Formula & Symmetry & Case & Method & Remark & Result \\
\hline
lithium hexafluorozirconate (Li2ZrF6) & P-31m & - & DFT (PBEsol) & - & calculated smallest direct gap 6.949 eV \\
Rb2LiRhF6 & Fm-3m & - & r2SCANh & - & calculated smallest direct gap 3.745 eV; median optical transition energy 15.14 eV \\
ScHOSe & Cmc21 & - & r2SCAN+D3(BJ) & - & calculated smallest direct gap 2.608 eV \\
ordered RhPSe0.75S0.25 & R3 & - & GW (G₀W₀@PBEsol) & - & calculated smallest direct gap 2.119 eV \\
barium hexafluorostannate (BaSnF6) & Fm-3m & under biaxial strain of +0.8% in the (111) plane & GW (G₀W₀@r2SCAN) & - & calculated smallest direct gap 10.43 eV \\
C20H28Se4 & P-1 & constrained to the C20H28S4 lattice & HSE06+D3 & - & calculated smallest direct gap 1.826 eV; hole effective mass mh* harmonically averaged over directions 1.193 m0 \\
ordered Rb2Na0.5Li0.5BP2 & Cm & constrained to the K4NaLiB2P4 lattice & DD-RSH-CAM & - & calculated smallest direct gap 3.318 eV; median optical transition energy 6.115 eV \\
Bi3NbO7 & C2221 & - & GW (G₀W₀@r2SCAN) & - & calculated smallest direct gap 3.037 eV \\
C18H14O2Se2 & P-1 & pressure: 2 GPa & optB88-vdW & - & calculated smallest direct gap 0.904 eV \\
Si2CN4 & Aea2 & under biaxial strain of -3% in the (010) plane & DFT (PBEsol) & - & calculated smallest direct gap 4.245 eV \\
ordered Hg0.6Zn0.4Te & Cm & - & HSE06 hybrid DFT & - & calculated smallest direct gap 0.784 eV \\
NaBaP & F-43m & - & RS-DDH & - & calculated smallest direct gap 2.537 eV; median optical transition energy 4.660 eV \\
Cs2K3AuO2Te & P-4m2 & constrained to the K3Rb2AuO2Te lattice & HISS & - & calculated smallest direct gap 2.944 eV \\
C6H14N4O4S2 & P-1 & at 2 GPa & evGW0@r2SCAN & - & calculated smallest direct gap 5.790 eV \\
In8Al2P8BiSb & Pm & under biaxial strain of +1% in the (010) plane & HSE12s & - & calculated smallest direct gap 0.404 eV \\
Sr5N2Se2 & C2/m & pressure: 2 GPa & N12-SX & - & calculated smallest direct gap 1.783 eV \\
ordered Zr0.75Ti0.25O2 & P-43m & pressure: 2.5 GPa & evGW@r2SCAN & - & calculated smallest direct gap 6.202 eV \\
La2C2N4ClF & Pm & - & SCAN & - & calculated smallest direct gap 3.966 eV \\
Sn2As2Se5 & P-3m1 & - & HSE06+D3 & - & calculated smallest direct gap 0.565 eV \\
TaCoSi & F-43m & constrained to the WCoSi lattice & DFT (PBEsol) & - & calculated smallest direct gap 1.608 eV \\
Cd5Zn2Se3Te4 & R3m & [1-100]–[11-20] shear strain: +2.25% & WC & doubtful: the gap is so narrow that the bands may be crossed or inverted & calculated smallest direct gap 0.137 eV \\
ScSn2TaO6 & Fm-3m & - & HSE06 hybrid DFT & - & calculated smallest direct gap 2.767 eV; hole effective mass mh* harmonically averaged over directions 0.395 m0 \\
C3Cl3N3 & C2/c & pressure: 8 GPa & DFT-LDA & - & calculated smallest direct gap 3.235 eV \\
Cs2GeCl5Br & I4mm & -1.5% uniaxial strain along [001] & DFT-LDA & - & calculated smallest direct gap 1.842 eV \\